Computed values

compound & space group & method & remark & formation energy per atom [eV atom⁻¹] \\
\hline
Ti3Ru5Al2 & P4/mmm & SevenNet-0 (machine-learned potential) & - & -0.8 \\
Sc2MnCuAl4 & Amm2 & DFT (r2SCAN) & doubtful: it includes the strain energy of another functional's geometry & -0.4 \\
rhombohedral Mg$_{4}$Pt$_{2}$PdAu & R$\bar{3}$m & DFT (r2SCAN) & - & -0.8 \\
tetragonal Cr$_{2}$NiGe & P4/mmm & DFT (LDA) & - & -0.1 \\
U2RhTl8 & P4/mmm & DFT-PBEsol & - & 0.3 \\
hexagonal Ti$_{2}$MoRuN$_{4}$ & P$\bar{6}$m2 & DFT-PBEsol & - & -0.8 \\
Li2CdGeSe2Te2 & Ama2 & SCAN+rVV10 & doubtful: it includes the strain energy of another functional's geometry & -0.6 \\
tetragonal Hf$_{4}$FeGa & P4/mcc & DFT (LDA) & doubtful: it includes the strain energy of another functional's geometry & -0.3 \\
rhombohedral zinc tin trioxide & R32 & SevenNet-l3i5 (machine-learned potential) & - & -1.5 \\
monoclinic PbGe$_{2}$Se$_{3}$ & P2$_{1}$/m & DFT-PBEsol & - & -0.3 \\
rhombohedral Pb$_{3}$SeO$_{6}$ & R$\bar{3}$ & WC & - & -1.0 \\
rhombohedral ordered Sn$_{0.25}$Ge$_{0.75}$Te & R$\bar{3}$m & DFT (r2SCAN) & - & -0.1 \\
trigonal In$_{2}$BN$_{3}$ & P3m1 & PET-OMat-S (machine-learned potential) & - & 0.2 \\
rhombohedral ordered Sn$_{0.5}$Ge$_{1.5}$Pb$_{3}$ & R3m & DFT (r2SCAN) & - & 0.2 \\
Ba5Hf4O13 & I4/mmm & DFT-PBEsol & - & -3.5 \\
rhombohedral zirconium(IV) selenide & R$\bar{3}$m & MS-PBEl & doubtful: it includes the strain energy of another functional's geometry & -1.4 \\